First-principles data

crystal  theory  remark  result
Cl_Se in free-standing monolayer 2H-WSe2  rev-vdW-DF2  a lower bound, as the guest's own compounds aren't counted; not checked against measurements  defect formation energy in the neutral charge state, W-rich limit, Cl2 gas as the Cl reservoir 0.36 eV; defect formation energy in the neutral charge state, Se-rich limit, Cl2 gas as the Cl reservoir 1.10 eV
W_S in free-standing monolayer 2H-WS2  r²SCAN+rVV10  not checked against measurements  formation energy in the neutral charge state (chemical potentials from bcc W and α-S) 6.94 eV; defect formation energy in the neutral charge state, W-rich limit 5.67 eV; defect formation energy in the neutral charge state, S-rich limit 9.49 eV